Simulation summary

## Sn5Ge11 [Pm]
LDA results
mean atomic volume: 25.2 Å³ per atom

## CuAu-type NaBi, neutral O at an interstitial site (O_i), supercell of 32 atoms
r²SCAN+D3(BJ) results
density of states within about 0.4 eV of the Fermi energy: 0.344 states/eV per atom